Simulation summary

bixbyite In2O3 in No. 206, pair made of Zn substituting for In and F substituting for O, charge +1, spin 1/2, on the In site with 6 O at a mean 2.19 Å, about C1 symmetry, nucleus: In with 6 O at 2.17 to 2.22 Å, 2.22 Å from the atom with the most spin | DD-PBE0 on HSE06 geometries (remark: the isotropic part lacks core polarization) | ¹¹⁵In isotropic hyperfine constant: -72.5 MHz | ¹¹⁵In anisotropic HF coupling A_aniso (A∥ = A_iso + 2A_aniso): -0.51 MHz
zinc-blende InP in No. 216, In on the P site, charge 0, spin 1, about C3v symmetry, nucleus: In with 4 P at 2.55 to 2.56 Å, 6.48 Å from the atom with the most spin, mean of 6 alike | PBEsol on HSE06 geometries (remark: the isotropic part lacks core polarization) | ¹¹⁵In isotropic hyperfine constant: 30.6 MHz | ¹¹⁵In anisotropic HF coupling A_aniso (A∥ = A_iso + 2A_aniso): 3.79 MHz